Formula, Symmetry, System, experiment, Functional, Remark, Result
Ba4GeBr4, "C2/m, No. 12", "(110) face, 13.5 Å film", -, GAM, doubtful: it includes the strain energy of another functional's geometry, surface energy σ 0.38 J m-2
YAg2Al2, Fmmm, -, -, PET-OMat-S (machine-learned potential), doubtful: it relaxed to a cell whose proportions differ from the given one's by over 8%, average volume per atom 20.3 Å^3/atom
GaYN2, "P3m1, No. 156", "(11-20) face, 3.5 Å film", -, HSEsol, -, CBM depth below vacuum 1.65 eV
GdSI, "Pmmn, No. 59", "2D sheet, 1 layer", -, r²SCAN+D3(BJ), -, CBM depth below vacuum 4.27 eV
Au4Mg4Ba3, "Immm, No. 71", "neutral gold monovacancy (next to 3 Ba and 6 Mg), 33-atom cell, from the pure elements", -, r²SCAN, -, defect formation energy 2.15 eV
Sr5Ge3, I4/mcm, "Sb substituting for Ge (9-fold site), 1 in 12", -, r²SCAN+SOC, doubtful: it includes the strain energy of another functional's geometry, substitutional energy -1.01 eV
Zn4Hg4TeSSe6, Pm, -, -, HSE, -, calculated bandgap 0.38 eV
PdMgSrBa, "R3m, No. 160", "(11-20) face, 9.1 Å film", -, HSE, -, workfunction 2.71 eV
beta-MoSi2, "P6_222, No. 180", -, "MoSi2 (C11b, I4/mmm): refractive index = 4.734 (single crystal, at 590.4 nm, in the basal plane, ellipsometry)", HSE, -, strong optical absorption onset E_onset at 10 μm⁻¹ 1.683 eV; power reflection coefficient at 589 nm 53.34 %; index of refraction at 589 nm 6.087; extinction coefficient at 589 nm 1.397; index of refraction at 193 nm 3.095; extinction coefficient at 193 nm 3.788
In4Rh2Ir, "R-3m, No. 166", "(10-11) face, 3.8 Å film", -, PBEsol+DMFT, -, largest lasting magnetic moment of any d shell in the paramagnetic regime 0.079 μ_B; largest instantaneous d-electron local moment 1.108 μ_B; mass enhancement factor 1.071
Pb3SnSe4, "Cm, No. 8", -, -, r²SCAN+rVV10, doubtful: it includes the strain energy of another functional's geometry, formation energy -0.61 eV/atom
Co5Ge, "Cmmm, No. 65", "neutral interstitial oxygen atom, 36-atom cell", -, PBEsol+DMFT, -, largest lasting magnetic moment of any d shell in the paramagnetic regime 1.036 μ_B; largest instantaneous d-electron local moment 1.699 μ_B
Sc6RhAs2, P-62m, "(10-10) surface, 6.3 Å film", -, GGA-PBEsol, -, surface energy σ 1.13 J m-2
W4NbZr, "F-43m, No. 216", "scandium substitutional on zirconium, 1 in 4", -, HSE, -, mean density of states in a window of roughly ±0.4 eV centred on EF 0.344 states/eV per atom
Na3Ca3Sb2Bi, "P-62m, No. 189", -, -, HSE, -, calculated bandgap 1.17 eV
Sn6Cu3AuCo2, "P312, No. 149", "(11-20) face, 10.6 Å film", -, r²SCAN, -, workfunction 4.46 eV
In4Sb3Se, "I-42m, No. 121", "bismuth substitutional on antimony (site 2 of 2), 1 in 12", -, r²SCAN, -, substitutional energy 0.30 eV
Fe8Ni2In3Ga, Pm, -, -, PET-OMat-S (machine-learned potential), -, vt (polycrystal) 2.436 km s⁻¹; ΘD (elastic) 340.3 K
SnInSr2, "P2_1/m, No. 11", -, -, r²SCAN+D3(BJ)-ATM, -, mean density of states in a window of roughly ±0.4 eV centred on EF 0.489 states/eV per atom
Mg5TiIr6, Immm, "(001) surface, 19.5 Å film", -, r²SCAN+D3(BJ), doubtful: it includes the strain energy of another functional's geometry, surface energy σ 2.28 J m-2
ordered Sn0.0625Ge0.0625Si0.875, "Cm, No. 8", "neutral silicon monovacancy (site 13 of 14), 48-atom cell, from the pure elements", -, mBEEF, doubtful: it includes the strain energy of another functional's geometry, defect formation energy 4.21 eV
zircon-type VYO4, -, "platinum substitutional on vanadium, 25% Pt", -, GGA-PBEsol, -, total spin moment per cell 0.998 μ_B; maximum local spin moment 0.426 μ_B
InSc2N3, "C2/c, No. 15", "neutral scandium monovacancy (site 2 of 2), 36-atom cell, from the pure elements", -, r²SCAN+D3(BJ), "doubtful: a missing or small moment may come from starting with too little spin, or none", defect formation energy 10.21 eV
Cu4Co10VTa, "Cmmm, No. 65", -, -, PET-OMat-S (machine-learned potential), -, average volume per atom 11.5 Å^3/atom